Computed values

| Crystal | Case | Theory | Remark | ¹⁷O quadrupolar coupling constant C_Q [MHz] |
|---|---|---|---|---|
| amorphous InGaZnO4 (a-InGaZnO4) | O atom (bonded to 1 In, 1 Ga and 1 Zn at 1.82 to 2.05 Å), defect-free, quenched sample 5 | r2SCAN with semicore states | such values missed their lab check; a learned potential made the glass | 4.67 |